formula & theory & temperature coefficient of the bandgap dE_g/dT around 300 K, excluding thermal expansion [meV/K] & electronic dielectric constant calculated with PBEsol & static dielectric permittivity ε$_{s}$ from the PBEsol functional & ⟨ħω⟩ of the polar modes (PBEsol) [meV] \\
\hline
antifluorite Li$_{2}$Te & GGA-PBEsol & -0.440 & 5.1 & 8.8 & 40 \\